## α-In2Se3-type AlInS3 QL, atomic order S-Al-S-In-S (bottom first), the polar form is the one with its fourfold metal below, in a form with sixfold metals and the middle anion off-centre, on its own relaxed lattice
PBEsol results
remark: not checked against measurements
total energy minus that of the polar structure: 21.64 meV per 5-atom cell